First-principles data

* Nb2TaMg3N6 (C2/m, No. 12): TM (remark: doubtful: it includes the strain energy of another functional's geometry) formation energy from the elements -1.2 eV/atom